Calculated properties

| Formula | System | Theory | Remark | Result |
|---|---|---|---|---|
| clean Cu(111) | ordered monolayer of the thiol C10H5F17S (R-SH → RS* + ½ H2, R = 1H,1H,2H,2H-perfluorodecyl), coverage 2.6 molecules nm⁻², 1 per surface cell | r2SCAN+rVV10 on rev-vdW-DF2 geometries | not checked against measurements; without the metal adatoms that real thiolates bind | average reaction energy per adsorbate (uncoated surface and gas as reference, negative = favourable) -1.93 eV |
| bare W(110) | ordered monolayer of the phosphonic acid C8H19O3P (R-PO(OH)2 → RPO3* + H2, R = octyl), 4.72 molecules per nm², 1 per cell | BEEF-vdW on rev-vdW-DF2 geometries | not checked against measurements | average reaction energy per adsorbate (uncoated surface and gas as reference, negative = favourable) -3.45 eV; WF of the uncoated surface 5.07 eV |